Calculated properties

DFT-r2SCAN predicts that Sn3SbO8 [Immm] has a smallest principal value of ħω_p of 2.34 eV, a second-highest principal plasma energy divided by the highest of 0.85, an integrated solar absorptance A_sol of an optically flat surface of 73 %, a light transmittance τv of a layer of thickness 10 nm under daylight illumination of 91 %, a negative of the ratio of the real to the imaginary part of the permittivity at 633 nm of 0.00 and an optical reflectance for 633 nm light of 12 %.